| crystal | space group | system | functional | remark | result |
|---|---|---|---|---|---|
| RbThSe2F | No. 11 | Rb interstitial migration, ion charge: 1, path: the easiest | HSE06 on a learned potential's paths | - | migration energy ΔEm 0.18 eV |
| bixbyite Sc2O3 | - | Ti interstitial migration, q = +4 | hybrid DFT (HSE06) | r2SCAN's barrier changed by -0.44 eV from the smaller supercell to the larger, so it may not be converged in the cell's size; In r2SCAN a form with the displaced host atom further from the guest, or the host further rearranged, lies up to 0.1 eV below the lowest compact form | 3D migration barrier 1.58 eV |
| bulk 2H-WSe2 | - | Mn interstitial migration, q = +2, unpaired electrons: 5 | hybrid DFT (HSE06) | this method missed its lab check | Em in the (0 0 1) plane 0.78 eV |
| α-quartz GeO2 | - | vanadium interstitial migration, q = +2, unpaired electrons: 3 | hybrid DFT (HSE06) | - | migration barrier along [0 0 1] 0.31 eV |
| Au | - | Au-vacancy-assisted migration of Au-site Zr | DFT (r2SCAN) | - | 3D migration barrier 1.28 eV; maximum saddle-point energy of jumps in which the solute moves 1.28 eV; diffusion activation energy 1.62 eV; vacancy formation energy E_f 0.46 eV; solute-vacancy binding energy (positive when binding is favorable) 0.12 eV |
| tetragonal SrTiO3 | - | Co interstitial migration, q = +2, unpaired electrons: 1 | DFT (r2SCAN) | The search reached its limit of time before it had tried every likely hop, so a lower path is likelier than usual; If the spin changes on the way, to 3 unpaired electrons, the barrier in r2SCAN could be as low as 1.56 eV; If the spin changes on the way, to 3 unpaired electrons, the barrier in HSE06 could be as low as 1.48 eV; this method missed its lab check | 3D migration barrier 1.70 eV |
| garnet Y3Al5O12 | - | B interstitial migration, q = +3 | hybrid DFT (HSE06) | this method missed its lab check | 3D migration barrier 1.24 eV |
| Cu4CdZnSn2S8 | P-42m | Cu migration by the interstitial mechanism, charge: 1, path: the easiest | HSE06 on a learned potential's paths | - | migration energy ΔEm 0.21 eV |
| cuprite Cu2O | - | He interstitial migration, q = 0 | DFT (r2SCAN) | - | 3D migration barrier 0.03 eV |
| AlAs | - | Zn interstitial migration, q = 0 | CCSD(T) embedded in RPA+ | In earlier runs, with structures that HSE06 relaxed itself, its barrier was 0.97 eV, so r2SCAN's may not suit this or the later methods; The region's orbitals weren't clearly set apart from the rest in both structures, so the two regions may not be alike | 3D migration barrier 0.98 eV |
| InP | - | C interstitial migration, q = 0, unpaired electrons: 2 | DFT (r2SCAN) | If the spin changes on the way, to 0 unpaired electrons, the barrier in r2SCAN could be as low as 1.05 eV; If the spin changes on the way, to 0 unpaired electrons, the barrier in HSE06 could be as low as 1.12 eV | 3D migration barrier 1.26 eV |
| β-Si3N4 | - | Fe interstitial migration, q = +1, unpaired electrons: 3 | DFT (r2SCAN) | this method missed its lab check | migration barrier along [0 0 1] 0.54 eV |
| monoclinic HfO2 | - | H interstitial migration, q = +1 | CCSD(T) embedded in RPA+ | this method missed its lab check | Em in the (1 0 0) plane 0.57 eV |
| corundum Al2O3 | - | Al-vacancy-assisted migration of Al-site Sc, q = -3 | hybrid DFT (HSE06) | this method missed its lab check | 3D migration barrier 2.50 eV |
| SiC | - | Te migration by the vacancy mechanism, 4H, on Si's site, paired with a vacancy of Si, charge -2 | RPA+ on HSE06's orbitals | this method missed its lab check | Em in the (0 0 1) plane 4.71 eV |
| C | - | Al migration by the interstitial mechanism, diamond-cubic, charge +3 | DFT (r2SCAN) | - | 3D migration barrier 1.84 eV |